{"formula": "Ti₃NbIn₂C₂", "sg": "P3m1, #156", "xc": "r²SCAN+DMFT at 600 K with a fixed double counting, paramagnetic", "Eg (DMFT, paramagnetic) [eV]": 0.0, "DFT+DMFT mass enhancement factor": 1.10, "γ_DMFT per f.u. [mJ/(mol K²)]": 4.7, "largest single-axis instantaneous local moment from dynamical mean-field theory [Bohr magnetons]": 1.69, "largest persistent on-site moment along one axis in the paramagnetic DMFT solution [Bohr magnetons]": 0.10}
{"formula": "monoclinic SrBiO₃", "case": "(101)-oriented surface", "xc": "DFT-r2SCAN", "surface formation energy [J/m²]": 0.70}
{"formula": "ZrGe2O6", "sg": "P42/mnm", "case": "(101) surface", "xc": "DFT-r2SCAN", "E_vac − E_VBM [eV]": 7.82}
{"formula": "Ba₃AlO₅", "sg": "I4/mcm, #140", "case": "(100)-oriented surface", "xc": "DFT-r2SCAN", "surface formation energy [J/m²]": 0.72}
{"formula": "TaNb₃Ni₂", "sg": "Fmm2, #42", "xc": "DFT-r2SCAN", "net spin moment [μB/atom]": 0.00}
{"formula": "Ti₂Mn₄Al₃", "sg": "P3̄m1, #164", "case": "(112̄0)-oriented surface", "xc": "DFT-r2SCAN", "electron work function [eV]": 4.24}
{"formula": "HgSO₄·H₂O", "sg": "Pna2₁, #33", "xc": "r²SCAN+rVV10", "formation energy from the elements [eV/atom]": -1.16}
{"formula": "BeAlH₅", "sg": "P2₁, #4", "case": "(100)-oriented surface", "xc": "DFT-r2SCAN", "surface formation energy [J/m²]": 0.36}
{"formula": "Zr2VN3", "sg": "Immm", "xc": "DFT-r2SCAN", "shear elastic modulus [GPa]": 160, "elastic modulus (E) [GPa]": 393}
{"formula": "MgMn8Si10O30", "sg": "P1", "xc": "DFT-r2SCAN", "volumetric mass density [g/cm^3]": 3.62, "E_hull (compound itself excluded from the hull) [meV atom⁻¹]": 48, "cohesive energy [eV/atom]": 5.89}
{"formula": "Li₄Mn₃O₈", "sg": "R3̄m, #166", "xc": "r²SCAN+U", "remark": "the magnetic order is undecided", "net spin moment [μB/atom]": 0.60}
{"formula": "lead silicofluoride (PbSiF₆)", "sg": "R3̄m, #166", "case": "(101̄0)-oriented surface", "xc": "DFT-r2SCAN", "surface formation energy [J/m²]": 0.32}
{"formula": "In₂SnSe", "sg": "I4̄2d, #122", "xc": "DFT-HSE06", "computed minimum direct band gap [eV]": 0.13, "computed band gap in the presence of spin-orbit coupling [eV]": 0.00}
{"formula": "CaMgPd", "sg": "Pnma", "xc": "r²SCAN+rVV10", "formation energy from the elements [eV/atom]": -0.57}
{"formula": "CoInGe", "sg": "Pnma, #62", "case": "(201)-oriented surface", "xc": "DFT-r2SCAN", "surface formation energy [J/m²]": 0.87}
{"formula": "BaSrFe₄O₈", "sg": "P3̄1m, #162", "xc": "r²SCAN+U", "formation energy from the elements [eV/atom]": -2.17}
{"formula": "Pt₂ThO₆", "sg": "P3̄1m, #162", "case": "nonmagnetic calculation", "xc": "DFT-r2SCAN", "incompressibility [GPa]": 195}
{"formula": "Nb₂FeB₂", "sg": "P4/mbm, #127", "xc": "the RPA on the volume (on r²SCAN's orbitals)", "RPA equilibrium volume [Å³ per atom]": 11.42}
{"formula": "Ag₂SnSeS₂", "sg": "Cmc2₁, #36", "xc": "the RPA on the volume (on r²SCAN's orbitals)", "RPA equilibrium volume [Å³ per atom]": 25.34}
{"formula": "Ba3PbCl4F4", "sg": "P4mm", "xc": "derived from G0W0 from HSE06", "one-shot GW bandgap correction ΔEg on top of HSE06 [eV]": 1.56}
{"formula": "Pr2SnSi2Se8", "sg": "Cc", "xc": "DFT-HSE06", "remark": "4f levels left out", "computed minimum direct band gap [eV]": 2.37, "computed band gap in the presence of spin-orbit coupling [eV]": 2.27}
{"formula": "LaAlSi₂", "sg": "P3̄m1, #164", "case": "(101̄3)-oriented surface", "xc": "DFT-r2SCAN", "electron work function [eV]": 3.94}
{"formula": "PrFe₂B₂", "sg": "I4/mmm, #139", "xc": "r²SCAN+rVV10", "remark": "4f moments left out", "net spin moment [μB/atom]": 0.53}
{"formula": "Sr2Ni8P", "sg": "Amm2", "xc": "DFT-r2SCAN", "volumetric mass density [g/cm^3]": 7.00, "E_hull (compound itself excluded from the hull) [meV atom⁻¹]": 109, "cohesive energy [eV/atom]": 4.20, "DOS at the Fermi level [per eV per atom]": 0.65}